Calculated properties

- o-MoPRu, ruthenium 3d core state, reference: ruthenium, in space group 194: r²SCAN BE relative to E_F 279.80 eV, core-level ΔE_b -0.20 eV, initial-state contribution to the binding energy shift -0.45 eV, screening contribution to the core-level shift 0.24 eV
- hambergite (BBe2HO4), valence-band holes: HSE06 with spin–orbit coupling Seebeck coefficient at 900 K and a carrier concentration of 1e+18 cm⁻³ 773 μV K⁻¹, Seebeck coefficient at 900 K and a carrier concentration of 1e+19 cm⁻³ 575 μV K⁻¹, Seebeck coefficient at 900 K and a carrier concentration of 1e+20 cm⁻³ 377 μV K⁻¹, Seebeck coefficient at 900 K and a carrier concentration of 1e+21 cm⁻³ 187 μV K⁻¹